DFT results

| Crystal | Symmetry | Case | Theory | Remark | Formation energy [eV] |
|---|---|---|---|---|---|
| Zr7In | Fm-3m | point defect Zr_In^0, supercell size: 32 atoms, chemical potential limit: In-rich | PET-OMAD-S (machine-learned potential) | - | 1.52 |
| Sr2CoZnO2Se2 | Cm | neutral Se vacancy (next to 3 Co), 32-atom cell, from the pure elements | HSE06 | doubtful: it includes the strain energy of another functional's geometry | 4.69 |
| Mg2Zn3S4Se | Imm2 | point defect Zn_S^0 (site 4 of 4), 30-site supercell, all Δμ = 0 relative to the elemental phases | r²SCAN+D4 | doubtful: it includes the strain energy of another functional's geometry | 5.60 |
| ScTi3As2 | I4mm | point defect V_Sc^0, 30-site supercell, all Δμ = 0 relative to the elemental phases | OFR2 | doubtful: it includes the strain energy of another functional's geometry | 3.45 |
| GaAl3Sb4 | Pm | neutral Al vacancy (site 1 of 3), 32-atom cell, from the pure elements | HSE06 | doubtful: it includes the strain energy of another functional's geometry | 3.42 |
| ScRhNi2B | P4/mmm | point defect O_i^0, 30-site supercell, all Δμ = 0 relative to the elemental phases | HSE06 | doubtful: it includes the strain energy of another functional's geometry | -2.57 |
| HfTi2In | P4/mmm | point defect O_i^0, 32-site supercell, all Δμ = 0 relative to the elemental phases | PBEsol | - | -5.28 |
| CrV2WN4 | P-6m2 | point defect Vac_N^0 (next to 3 Cr and 3 V), 32-site supercell, all Δμ = 0 relative to the elemental phases | PET-OMat-S (machine-learned potential) | - | 2.31 |
| Ba4Mg2RhCu | P-6m2 | point defect V_Mg^0 (next to 3 Rh), 32-site supercell, all Δμ = 0 relative to the elemental phases | r²SCAN+rVV10 | doubtful | 0.73 |
| CaYCu2Ge2 | P-3m1 | point defect V_Cu^0, 24-site supercell, all Δμ = 0 relative to the elemental phases | r²SCAN+SOC | doubtful: it includes the strain energy of another functional's geometry | 0.97 |
| Au4In3Sb3 | P3m1 | point defect V_Au^0 (site 1 of 4), 30-site supercell, all Δμ = 0 relative to the elemental phases | r²SCAN | - | 0.52 |
| Cs2PtCl2Br2 | Pmm2 | point defect V_Cl^0, 28-site supercell, all Δμ = 0 relative to the elemental phases | r²SCAN+D3(BJ)-ATM | - | 3.10 |
| MgCd2HgTe4 | Pm | point defect V_Te^0 (next to 3 Cd and 1 Mg), 32-site supercell, all Δμ = 0 relative to the elemental phases | r²SCAN | - | 3.12 |
| Bi2Sb4S2Te7 | P3m1 | point defect V_Te^0 (site 3 of 7), 45-site supercell, all Δμ = 0 relative to the elemental phases | HSE06+D3(BJ) | doubtful: it includes the strain energy of another functional's geometry | 1.86 |
| Ta5VC3 | P3m1 | point defect Vac_Ta^0 (site 1 of 5), 36-site supercell, all Δμ = 0 relative to the elemental phases | r²SCAN | - | 5.29 |
| BaSr3Pd | I4mm | point defect Ba_i^0, 25-site supercell, all Δμ = 0 relative to the elemental phases | PBEsol | - | 1.37 |